Simulation summary

Crystal & Case & Method & Result \\
\hline
free pair of neutral magnesium and thallium atoms & lowest electronic state found & scalar-relativistic r²SCAN & HOMO level at 0.6 Å separation -6.06 eV; HOMO level at 0.7 Å separation -5.80 eV; HOMO level at 0.8 Å separation -6.01 eV; HOMO level at 0.9 Å separation -5.28 eV; HOMO level at 1 Å separation -5.41 eV; HOMO level at 1.1 Å separation -5.37 eV \\
an isolated pair of neutral O and S atoms & lowest electronic state found & scalar-relativistic r²SCAN & HOMO level at 0.1 Å separation -2.81 eV; HOMO level at 0.125 Å separation -1.37 eV; HOMO level at 0.15 Å separation -2.26 eV; HOMO level at 0.2 Å separation -4.80 eV; HOMO level at 0.25 Å separation -6.08 eV; HOMO level at 0.3 Å separation -6.17 eV \\
free pair of neutral molybdenum and technetium atoms & lowest electronic state found & scalar-relativistic r²SCAN & HOMO level at 0.7 Å separation -3.59 eV; HOMO level at 0.8 Å separation -3.40 eV; HOMO level at 0.9 Å separation -3.21 eV; HOMO level at 1 Å separation -3.23 eV; HOMO level at 1.1 Å separation -3.26 eV; HOMO level at 1.2 Å separation -3.23 eV \\
free pair of neutral calcium and iodine atoms & lowest electronic state found & scalar-relativistic r²SCAN & HOMO level at 1.2 Å separation -3.22 eV; HOMO level at 1.3 Å separation -3.24 eV; HOMO level at 1.4 Å separation -3.03 eV; HOMO level at 1.5 Å separation -3.15 eV; HOMO level at 1.6 Å separation -3.19 eV; HOMO level at 1.8 Å separation -3.14 eV \\
free pair of neutral silver and lanthanum atoms & lowest electronic state found & scalar-relativistic r²SCAN & HOMO level at 0.8 Å separation -3.28 eV; HOMO level at 0.9 Å separation -2.50 eV; HOMO level at 1 Å separation -2.56 eV; HOMO level at 1.1 Å separation -2.95 eV; HOMO level at 1.2 Å separation -3.16 eV; HOMO level at 1.3 Å separation -3.25 eV \\
free pair of neutral sodium and tungsten atoms & lowest electronic state found & scalar-relativistic r²SCAN & HOMO level at 0.6 Å separation -4.33 eV; HOMO level at 0.7 Å separation -3.96 eV; HOMO level at 0.8 Å separation -3.54 eV; HOMO level at 0.9 Å separation -3.42 eV; HOMO level at 1 Å separation -2.55 eV; HOMO level at 1.1 Å separation -3.13 eV \\
free pair of neutral sulfur and nickel atoms & lowest electronic state found & scalar-relativistic r²SCAN & HOMO level at 1.8 Å separation -5.68 eV \\
free pair of neutral argon and iron atoms & lowest electronic state found & scalar-relativistic r²SCAN & HOMO level at 3 Å separation -4.21 eV \\
free pair of neutral krypton and cadmium atoms & lowest electronic state found & scalar-relativistic r²SCAN & HOMO level at 0.7 Å separation -2.06 eV; HOMO level at 0.8 Å separation -2.68 eV; HOMO level at 0.9 Å separation -3.00 eV; HOMO level at 1 Å separation -3.27 eV; HOMO level at 1.1 Å separation -3.45 eV; HOMO level at 1.2 Å separation -3.54 eV \\
free pair of neutral argon and selenium atoms & lowest electronic state found & scalar-relativistic r²SCAN & HOMO level at 1.8 Å separation -5.30 eV; HOMO level at 2 Å separation -5.48 eV; HOMO level at 2.2 Å separation -5.64 eV; HOMO level at 2.4 Å separation -5.60 eV; HOMO level at 2.6 Å separation -5.70 eV; HOMO level at 2.8 Å separation -5.79 eV \\
free pair of neutral neon and technetium atoms & lowest electronic state found & scalar-relativistic r²SCAN & HOMO level at 0.2 Å separation -4.52 eV; HOMO level at 0.25 Å separation -3.78 eV; HOMO level at 0.3 Å separation -3.66 eV; HOMO level at 0.35 Å separation -3.89 eV; HOMO level at 0.4 Å separation -4.19 eV; HOMO level at 0.45 Å separation -4.49 eV \\
free pair of neutral silicon and lead atoms & lowest electronic state found & scalar-relativistic r²SCAN & HOMO level at 2 Å separation -5.24 eV; HOMO level at 2.2 Å separation -4.91 eV \\
an isolated pair of neutral K and Cu atoms & lowest electronic state found & scalar-relativistic r²SCAN & HOMO level at 1.1 Å separation -3.69 eV; HOMO level at 1.2 Å separation -3.59 eV; HOMO level at 1.3 Å separation -3.53 eV; HOMO level at 1.4 Å separation -3.51 eV; HOMO level at 1.5 Å separation -3.51 eV; HOMO level at 1.6 Å separation -3.53 eV \\
an isolated pair of neutral Ag and Pt atoms & lowest electronic state found & scalar-relativistic r²SCAN & HOMO level at 1.5 Å separation -4.64 eV; HOMO level at 1.6 Å separation -4.72 eV; HOMO level at 1.8 Å separation -5.02 eV; HOMO level at 2 Å separation -5.05 eV; HOMO level at 2.2 Å separation -4.87 eV; HOMO level at 2.4 Å separation -5.08 eV \\
free pair of neutral phosphorus and tantalum atoms & lowest electronic state found & scalar-relativistic r²SCAN & HOMO level at 0.25 Å separation -5.20 eV; HOMO level at 0.3 Å separation -5.56 eV; HOMO level at 0.35 Å separation -6.03 eV; HOMO level at 0.4 Å separation -4.92 eV; HOMO level at 0.45 Å separation -4.01 eV; HOMO level at 0.5 Å separation -4.75 eV \\
free pair of neutral selenium and hafnium atoms & lowest electronic state found & scalar-relativistic r²SCAN & HOMO level at 0.8 Å separation -3.54 eV; HOMO level at 0.9 Å separation -3.97 eV; HOMO level at 1 Å separation -3.50 eV; HOMO level at 1.1 Å separation -3.77 eV; HOMO level at 1.2 Å separation -3.85 eV; HOMO level at 1.3 Å separation -3.61 eV \\
free pair of neutral selenium and krypton atoms & lowest electronic state found & scalar-relativistic r²SCAN & HOMO level at 1.3 Å separation -4.39 eV; HOMO level at 1.4 Å separation -4.56 eV; HOMO level at 1.5 Å separation -4.72 eV; HOMO level at 1.6 Å separation -4.87 eV; HOMO level at 1.8 Å separation -5.10 eV; HOMO level at 2 Å separation -5.28 eV \\
free pair of neutral lithium and barium atoms & lowest electronic state found & scalar-relativistic r²SCAN & HOMO level at 0.35 Å separation -2.36 eV; HOMO level at 0.4 Å separation -1.54 eV; HOMO level at 0.45 Å separation -2.91 eV; HOMO level at 0.5 Å separation -2.49 eV; HOMO level at 0.6 Å separation -2.91 eV; HOMO level at 0.7 Å separation -2.97 eV \\
free pair of neutral iodine and thallium atoms & lowest electronic state found & scalar-relativistic r²SCAN & HOMO level at 1.5 Å separation -4.10 eV; HOMO level at 1.6 Å separation -4.28 eV; HOMO level at 1.8 Å separation -4.66 eV; HOMO level at 2 Å separation -5.09 eV; HOMO level at 2.2 Å separation -5.54 eV; HOMO level at 2.4 Å separation -5.92 eV \\
an isolated pair of neutral Ni atoms & lowest electronic state found & scalar-relativistic r²SCAN & HOMO level at 1.2 Å separation -3.92 eV; HOMO level at 1.3 Å separation -3.45 eV; HOMO level at 1.4 Å separation -3.24 eV; HOMO level at 1.5 Å separation -3.38 eV; HOMO level at 1.6 Å separation -3.57 eV; HOMO level at 1.8 Å separation -3.75 eV \\
free pair of neutral rhenium and platinum atoms & lowest electronic state found & scalar-relativistic r²SCAN & HOMO level at 1 Å separation -5.32 eV; HOMO level at 1.1 Å separation -5.31 eV; HOMO level at 1.2 Å separation -4.34 eV; HOMO level at 1.3 Å separation -4.02 eV; HOMO level at 1.4 Å separation -4.04 eV; HOMO level at 1.5 Å separation -4.16 eV \\
system of two uncharged Bi atoms in free space & lowest electronic state found & scalar-relativistic r²SCAN & HOMO level at 1.6 Å separation -4.56 eV; HOMO level at 1.8 Å separation -5.05 eV; HOMO level at 2 Å separation -5.46 eV; HOMO level at 2.2 Å separation -5.79 eV; HOMO level at 2.4 Å separation -5.94 eV; HOMO level at 2.6 Å separation -5.70 eV \\
free pair of neutral calcium and titanium atoms & lowest electronic state found & scalar-relativistic r²SCAN & HOMO level at 0.5 Å separation -6.78 eV; HOMO level at 0.6 Å separation -7.62 eV; HOMO level at 0.7 Å separation -6.40 eV; HOMO level at 0.8 Å separation -4.89 eV; HOMO level at 0.9 Å separation -4.97 eV; HOMO level at 1 Å separation -4.07 eV \\
an isolated pair of neutral Nb and In atoms & lowest electronic state found & scalar-relativistic r²SCAN & HOMO level at 0.35 Å separation -4.71 eV; HOMO level at 0.4 Å separation -3.54 eV; HOMO level at 0.45 Å separation -3.77 eV; HOMO level at 0.5 Å separation -4.94 eV; HOMO level at 0.6 Å separation -3.73 eV; HOMO level at 0.7 Å separation -3.80 eV \\